The (0001) facet of hexagonal ErMg2 [P63/mmc, no. 194] (top layer a half-occupied layer of Er, then Mg and, on the other side, top layer a half-occupied layer of Er, then 3 Mg) was studied in r²SCAN, where its surface energy averaged over both terminations equals 1.12 J m-2 and its mean tensile surface stress τ (in-plane average) equals 0.5 N/m. Within r²SCAN+rVV10, rhombohedral AcBrClH [R3m, no. 160] is found to have an atomic volume of 26 Å³ per atom.